DFT results

cubic SrTiO<sub>3</sub> (Pm-3m) with Cl at 1.23% of the O positions and a dopant density of 6.2 × 10²⁰ /cm³, periodic dopants in charge state q = 0, undoped lattice parameters from r2SCAN, w/o SOC
functional: r2SCAN
remark: not checked against measurements; forms that distort the whole host were lower
free-electron-to-donor ratio n/N<sub>D</sub>: 1